Calculated properties

r2SCAN+rVV10 predicts that a free-standing (001) film of 6 cation layers cut from tetragonal (P42/nmc) HfO2 (indexed on a 3.6 × 3.6 × 5.2 Å cell, with 3 H2O taken up on each face per 25 Å² cell) (remark: not checked against measurements; the film left that phase as it relaxed, and what it became depends on the search; some molecules are loosely bound and turn easily; sensitive to the arrangement of H) has an avg. cation Bader charge, cation layer no. 1 from higher-vacuum-level surface of 2.67 e, an avg. cation Bader charge, cation layer no. 2 from higher-vacuum-level surface of 2.65 e, an avg. cation Bader charge, cation layer no. 3 from higher-vacuum-level surface of 2.65 e, an avg. cation Bader charge, cation layer no. 4 from higher-vacuum-level surface of 2.65 e, an avg. cation Bader charge, cation layer no. 5 from higher-vacuum-level surface of 2.65 e and an avg. cation Bader charge, cation layer no. 6 from higher-vacuum-level surface of 2.67 e.

r2SCAN+rVV10 predicts that an isolated slab with 3 metal-atom layers built from bulk ferroelectric Pca21 ZrO2 in the (111) orientation (polar direction c, 46 Å² surface cell with 1 F⁻ attached to the positive face and 1 O exchanged for F on the negative face) (remark: not checked against measurements) has a layer-averaged cation Bader charge (cation layer 1, numbered from the positive face of the polarisation) of 2.67 e, a layer-averaged cation Bader charge (cation layer 2, numbered from the positive face of the polarisation) of 2.68 e and a layer-averaged cation Bader charge (cation layer 3, numbered from the positive face of the polarisation) of 2.67 e.